DFT results

zinc-blende SiGe (space group F4̄3m), Co at an interstitial site (Coᵢ), an ordered alloy, charge 0, spin 3/2, about Td symmetry, nucleus: Ge with 4 Si at 2.40 to 2.43 Å and 1 Co at 2.80 Å, 2.8 Å from the atom with the most spin, mean of 6 alike / DFT-HSE06 (remark: the isotropic part lacks core polarization) / principal ⁷³Ge hyperfine value (smallest in size): -6.35 MHz / principal ⁷³Ge hyperfine value (middle in size): -6.61 MHz / principal ⁷³Ge hyperfine value (largest in size): -6.71 MHz
alpha-quartz GeO₂ (space group P3₁21), Y at the Ge position (YGe), charge 0, spin 1/2, about C1 symmetry, nucleus: Ge with 4 O at 1.73 to 1.74 Å, 4.43 Å from the atom with the most spin / DFT-HSE06 (remark: a lower, rearranged state exists; the isotropic part lacks core polarization) / principal ⁷³Ge hyperfine value (smallest in size): 0.74 MHz / principal ⁷³Ge hyperfine value (middle in size): 0.78 MHz / principal ⁷³Ge hyperfine value (largest in size): 0.80 MHz